Within r²SCAN, YSc2Zn9 (R-3m) is found to have a bare conduction-electron plasma energy Ep of 4.68 eV, a lowest principal unscreened plasma frequency of 4.44 eV, an energy of the lowest-lying plasmon of 13.69 eV, a −ε′/ε″ (633 nm) of 0.22, a solar absorptance of an opaque sample of 39 % and a fraction of daylight transmitted by a 10-nm-thick film of 33 %. Within r²SCAN, Ti4AuGeC2 (P-6m2) is found to have a bare conduction-electron plasma energy Ep of 3.11 eV, a lowest principal unscreened plasma frequency of 2.70 eV, an energy of the lowest-lying plasmon of 15.65 eV, a solar absorptance of an opaque sample of 44 %, a fraction of daylight transmitted by a 10-nm-thick film of 24 % and a width of the photon-energy range with hyperbolic dispersion of 0.00 eV. RbHg2 (Imma) was studied in r²SCAN, where its bare conduction-electron plasma energy Ep equals 3.66 eV, its lowest principal unscreened plasma frequency equals 3.24 eV, its energy of the lowest-lying plasmon equals 1.91 eV, its energy width of the transparent range above the plasmon equals 0.00 eV, its solar absorptance of an opaque sample equals 56 % and its fraction of daylight transmitted by a 10-nm-thick film equals 66 %. Ir3In2S2 (R-3m) was studied in r²SCAN, where its bare conduction-electron plasma energy Ep equals 3.08 eV, its lowest principal unscreened plasma frequency equals 2.98 eV, its energy of the lowest-lying plasmon equals 21.89 eV, its solar absorptance of an opaque sample equals 54 %, its fraction of daylight transmitted by a 10-nm-thick film equals 27 % and its width of the photon-energy range with hyperbolic dispersion equals 0.00 eV. Within r²SCAN, LaNiZn4 (P-6m2) is found to have a bare conduction-electron plasma energy Ep of 4.62 eV, a lowest principal unscreened plasma frequency of 4.33 eV, an energy of the lowest-lying plasmon of 12.25 eV, a −ε′/ε″ (633 nm) of 0.08, a solar absorptance of an opaque sample of 37 % and a fraction of daylight transmitted by a 10-nm-thick film of 23 %. Within r2SCAN+rVV10, La6P2NS3 (C2/m) is found to have a bare conduction-electron plasma energy Ep of 3.13 eV, a lowest principal unscreened plasma frequency of 3.02 eV, an energy of the lowest-lying plasmon of 1.66 eV, an energy width of the transparent range above the plasmon of 0.48 eV, a solar absorptance of an opaque sample of 58 % and a fraction of daylight transmitted by a 10-nm-thick film of 79 %. VMnCo4Si2 (R-3m) was studied in r²SCAN, where its bare conduction-electron plasma energy Ep equals 2.34 eV, its lowest principal unscreened plasma frequency equals 2.17 eV, its energy of the lowest-lying plasmon equals 21.13 eV, its solar absorptance of an opaque sample equals 49 %, its fraction of daylight transmitted by a 10-nm-thick film equals 22 % and its width of the photon-energy range with hyperbolic dispersion equals 0.00 eV. Within r²SCAN, Li2AuBi (F-43m) is found to have a bare conduction-electron plasma energy Ep of 3.48 eV, an energy of the lowest-lying plasmon of 12.28 eV, a solar absorptance of an opaque sample of 55 %, a fraction of daylight transmitted by a 10-nm-thick film of 35 % and an average imaginary part of the interband relative permittivity (800–2500 nm) of 17. Y3Pd2Ag2 (Cmmm) was studied in r²SCAN, where its bare conduction-electron plasma energy Ep equals 4.25 eV, its lowest principal unscreened plasma frequency equals 3.76 eV, its energy of the lowest-lying plasmon equals 11.14 eV, its −ε′/ε″ (633 nm) equals 0.35, its solar absorptance of an opaque sample equals 42 % and its fraction of daylight transmitted by a 10-nm-thick film equals 42 %. UFe2Ni (P4/mmm) was studied in r²SCAN, where its bare conduction-electron plasma energy Ep equals 4.45 eV, its lowest principal unscreened plasma frequency equals 4.13 eV, its energy of the lowest-lying plasmon equals 12.36 eV, its solar absorptance of an opaque sample equals 41 %, its fraction of daylight transmitted by a 10-nm-thick film equals 17 % and its width of the photon-energy range with hyperbolic dispersion equals 0.00 eV. Co2TeSe3 (C2/m) was studied in r2SCAN+rVV10, where its bare conduction-electron plasma energy Ep equals 3.42 eV, its lowest principal unscreened plasma frequency equals 2.35 eV, its energy of the lowest-lying plasmon equals 20.85 eV, its solar absorptance of an opaque sample equals 45 %, its fraction of daylight transmitted by a 10-nm-thick film equals 26 % and its width of the photon-energy range with hyperbolic dispersion equals 0.00 eV. Ca3Pd2Au9 (Immm) was studied in r²SCAN, where its bare conduction-electron plasma energy Ep equals 4.15 eV, its lowest principal unscreened plasma frequency equals 3.73 eV, its −ε′/ε″ (633 nm) equals 0.19, its solar absorptance of an opaque sample equals 39 %, its fraction of daylight transmitted by a 10-nm-thick film equals 32 % and its width of the photon-energy range with hyperbolic dispersion equals 0.00 eV. Within r²SCAN, HfZr12In3 (P4/mmm) is found to have a bare conduction-electron plasma energy Ep of 2.79 eV, a lowest principal unscreened plasma frequency of 2.43 eV, an energy of the lowest-lying plasmon of 15.90 eV, a −ε′/ε″ (633 nm) of 0.19, a solar absorptance of an opaque sample of 38 % and a fraction of daylight transmitted by a 10-nm-thick film of 22 %. Within r²SCAN, SrAu2InAl (I-4m2) is found to have a bare conduction-electron plasma energy Ep of 5.97 eV, a lowest principal unscreened plasma frequency of 5.06 eV, an energy of the lowest-lying plasmon of 10.73 eV, a −ε′/ε″ (633 nm) of 0.54, a solar absorptance of an opaque sample of 32 % and a fraction of daylight transmitted by a 10-nm-thick film of 28 %. Ca2Pt3Ga4Si (P-4m2) was studied in r²SCAN, where its bare conduction-electron plasma energy Ep equals 5.18 eV, its lowest principal unscreened plasma frequency equals 3.12 eV, its energy of the lowest-lying plasmon equals 14.16 eV, its −ε′/ε″ (633 nm) equals 0.41, its solar absorptance of an opaque sample equals 34 % and its fraction of daylight transmitted by a 10-nm-thick film equals 28 %. Within r²SCAN, La2CoInSn (P4/mmm) is found to have a bare conduction-electron plasma energy Ep of 3.44 eV, a lowest principal unscreened plasma frequency of 2.56 eV, an energy of the lowest-lying plasmon of 12.36 eV, a solar absorptance of an opaque sample of 43 %, a fraction of daylight transmitted by a 10-nm-thick film of 23 % and a width of the photon-energy range with hyperbolic dispersion of 0.00 eV. Within r²SCAN, CaRhIr (Imma) is found to have a bare conduction-electron plasma energy Ep of 4.24 eV, a lowest principal unscreened plasma frequency of 3.92 eV, an energy of the lowest-lying plasmon of 9.84 eV, a −ε′/ε″ (633 nm) of 0.64, a solar absorptance of an opaque sample of 31 % and a fraction of daylight transmitted by a 10-nm-thick film of 17 %. HgSn2As2 (R-3m) was studied in r2SCAN+rVV10, where its bare conduction-electron plasma energy Ep equals 5.51 eV, its lowest principal unscreened plasma frequency equals 4.73 eV, its energy of the lowest-lying plasmon equals 13.86 eV, its solar absorptance of an opaque sample equals 41 %, its fraction of daylight transmitted by a 10-nm-thick film equals 12 % and its width of the photon-energy range with hyperbolic dispersion equals 0.00 eV. Within r²SCAN, LaPt2Au10 (Fmmm) is found to have a bare conduction-electron plasma energy Ep of 4.50 eV, a lowest principal unscreened plasma frequency of 3.54 eV, a −ε′/ε″ (633 nm) of 0.22, a solar absorptance of an opaque sample of 38 %, a fraction of daylight transmitted by a 10-nm-thick film of 25 % and a width of the photon-energy range with hyperbolic dispersion of 0.00 eV. Within r²SCAN, Mn2Ni (I4_1/amd) is found to have a bare conduction-electron plasma energy Ep of 3.15 eV, a lowest principal unscreened plasma frequency of 1.85 eV, an energy of the lowest-lying plasmon of 12.23 eV, a solar absorptance of an opaque sample of 43 %, a fraction of daylight transmitted by a 10-nm-thick film of 15 % and a width of the photon-energy range with hyperbolic dispersion of 0.00 eV. Within r²SCAN, Y2Rh5InAl2 (P4/mbm) is found to have a bare conduction-electron plasma energy Ep of 3.53 eV, a lowest principal unscreened plasma frequency of 2.44 eV, an energy of the lowest-lying plasmon of 13.26 eV, a −ε′/ε″ (633 nm) of 0.26, a solar absorptance of an opaque sample of 43 % and a fraction of daylight transmitted by a 10-nm-thick film of 29 %. Zr5Ti (Amm2) was studied in r²SCAN, where its bare conduction-electron plasma energy Ep equals 3.48 eV, its lowest principal unscreened plasma frequency equals 2.92 eV, its energy of the lowest-lying plasmon equals 9.49 eV, its −ε′/ε″ (633 nm) equals 0.15, its solar absorptance of an opaque sample equals 37 % and its fraction of daylight transmitted by a 10-nm-thick film equals 16 %. Within r²SCAN, NiRh2Pt (P4/mmm) is found to have a bare conduction-electron plasma energy Ep of 7.30 eV, a lowest principal unscreened plasma frequency of 7.18 eV, an energy of the lowest-lying plasmon of 22.64 eV, a −ε′/ε″ (633 nm) of 0.94, a solar absorptance of an opaque sample of 21 % and a fraction of daylight transmitted by a 10-nm-thick film of 14 %. Within r²SCAN, IrIn5 (Pmma) is found to have a bare conduction-electron plasma energy Ep of 4.79 eV, a lowest principal unscreened plasma frequency of 3.67 eV, an energy of the lowest-lying plasmon of 12.40 eV, a −ε′/ε″ (633 nm) of 0.35, a solar absorptance of an opaque sample of 33 % and a fraction of daylight transmitted by a 10-nm-thick film of 14 %. Ba2Pd3AuSb4 (P-4m2) was studied in r2SCAN+rVV10, where its bare conduction-electron plasma energy Ep equals 4.05 eV, its lowest principal unscreened plasma frequency equals 2.95 eV, its energy of the lowest-lying plasmon equals 11.96 eV, its −ε′/ε″ (633 nm) equals 0.26, its solar absorptance of an opaque sample equals 44 % and its fraction of daylight transmitted by a 10-nm-thick film equals 46 %. Zr3RuRh2Ga3 (P-62m) was studied in r²SCAN, where its bare conduction-electron plasma energy Ep equals 2.62 eV, its lowest principal unscreened plasma frequency equals 2.43 eV, its energy of the lowest-lying plasmon equals 15.77 eV, its solar absorptance of an opaque sample equals 48 %, its fraction of daylight transmitted by a 10-nm-thick film equals 20 % and its width of the photon-energy range with hyperbolic dispersion equals 0.00 eV. Within r²SCAN, Hf4AuC2 (Cmcm) is found to have a bare conduction-electron plasma energy Ep of 3.35 eV, a lowest principal unscreened plasma frequency of 2.23 eV, an energy of the lowest-lying plasmon of 15.95 eV, a −ε′/ε″ (633 nm) of 0.08, a solar absorptance of an opaque sample of 49 % and a fraction of daylight transmitted by a 10-nm-thick film of 41 %. Pd2Hg5 (P4/mbm) was studied in r²SCAN, where its bare conduction-electron plasma energy Ep equals 5.32 eV, its −ε′/ε″ (633 nm) equals 0.60, its solar absorptance of an opaque sample equals 32 %, its fraction of daylight transmitted by a 10-nm-thick film equals 32 %, its width of the photon-energy range with hyperbolic dispersion equals 0.00 eV and its average imaginary part of the interband relative permittivity (800–2500 nm) equals 47. Within r2SCAN+rVV10, Zr2Te3 (R-3) is found to have a bare conduction-electron plasma energy Ep of 2.52 eV, a lowest principal unscreened plasma frequency of 0.80 eV, an energy of the lowest-lying plasmon of 17.32 eV, a solar absorptance of an opaque sample of 58 %, a fraction of daylight transmitted by a 10-nm-thick film of 45 % and a width of the photon-energy range with hyperbolic dispersion of 0.06 eV. Within r²SCAN, Ir5Ga4Al (P4/mmm) is found to have a bare conduction-electron plasma energy Ep of 4.64 eV, a lowest principal unscreened plasma frequency of 4.57 eV, a solar absorptance of an opaque sample of 46 %, a fraction of daylight transmitted by a 10-nm-thick film of 30 % and an average imaginary part of the interband relative permittivity (800–2500 nm) of 26. Within r²SCAN, Ca2Ir2ZnAl3 (Cm) is found to have a bare conduction-electron plasma energy Ep of 4.36 eV, a lowest principal unscreened plasma frequency of 1.82 eV, an energy of the lowest-lying plasmon of 14.69 eV, a −ε′/ε″ (633 nm) of 0.52, a solar absorptance of an opaque sample of 40 % and a fraction of daylight transmitted by a 10-nm-thick film of 38 %. Ti10NiSb5 (I422) was studied in r²SCAN, where its bare conduction-electron plasma energy Ep equals 1.99 eV, its lowest principal unscreened plasma frequency equals 1.36 eV, its energy of the lowest-lying plasmon equals 17.89 eV, its solar absorptance of an opaque sample equals 46 %, its fraction of daylight transmitted by a 10-nm-thick film equals 32 % and its width of the photon-energy range with hyperbolic dispersion equals 0.00 eV.